DFT-LDA run on CoAg2Al3 [P3m1], spins ferromagnetic finished: near-Fermi-level density of states (DOS, window half-width ≈ 0.4 eV) = 0.595 states/eV per atom, spin polarization near EF = -24.28 %, max. atomic spin moment ms = 0.844 μB
vdW-DF run on ZrPtGe [P-43m] finished: near-Fermi-level density of states (DOS, window half-width ≈ 0.4 eV) = 0.686 states/eV per atom
DFT (PBE) run on Ge1 Hf1 Si1 [P2], under 8 GPa (remark: doubtful) finished: near-Fermi-level density of states (DOS, window half-width ≈ 0.4 eV) = 0.309 states/eV per atom
SCAN run on Al8 Ir3 Ti1 [Cmmm] finished: near-Fermi-level density of states (DOS, window half-width ≈ 0.4 eV) = 0.336 states/eV per atom
DFT (PBE) run on As1 Nb1 P1 [Cm], under 12 GPa (remark: doubtful: the average over energy may be far from the value at the Fermi level itself, and can even change the other way) finished: near-Fermi-level density of states (DOS, window half-width ≈ 0.4 eV) = 0.142 states/eV per atom
revPBE run on Bi2Se [P-3m1], +1% biaxial strain in the (10-10) plane (remark: doubtful) finished: near-Fermi-level density of states (DOS, window half-width ≈ 0.4 eV) = 0.467 states/eV per atom
DFT (PBEsol) run on C7 Ge1 Pb7 Sn1 [P3m1] (remark: doubtful) finished: near-Fermi-level density of states (DOS, window half-width ≈ 0.4 eV) = 0.221 states/eV per atom
WC run on Pb3HfNb2O9 [Cmmm], -1% biaxial strain in the (100) plane finished: near-Fermi-level density of states (DOS, window half-width ≈ 0.4 eV) = 0.289 states/eV per atom, ΔE vs. the undeformed cell = 2.109 meV atom⁻¹, average in-plane stress (tensile positive) = -2.449 GPa
optB88-vdW run on B5 In1 P6 [Amm2] finished: near-Fermi-level density of states (DOS, window half-width ≈ 0.4 eV) = 0.083 states/eV per atom
DFT (PBEsol) run on Cr1 N6 Nb3 Ti2 [P3m1], +2% uniaxial deformation along [11-20] finished: near-Fermi-level density of states (DOS, window half-width ≈ 0.4 eV) = 0.439 states/eV per atom, spin polarization near EF = -0.97 %, max. atomic spin moment ms = 2.184 μB, ΔE vs. the undeformed cell = 4.554 meV atom⁻¹, σ_uniaxial (tensile > 0) = 7.445 GPa
DFT (PBE) run on Pd2As [Cmc21] finished: near-Fermi-level density of states (DOS, window half-width ≈ 0.4 eV) = 0.383 states/eV per atom
DFT (r2SCAN) run on Ba2 Cu3 O8 Y1 [P4/mmm], +1.5% (100) biaxial strain, out-of-plane dimension fixed finished: near-Fermi-level density of states (DOS, window half-width ≈ 0.4 eV) = 0.481 states/eV per atom, ΔE vs. the undeformed cell = 4.468 meV atom⁻¹, average in-plane stress (tensile positive) = 4.167 GPa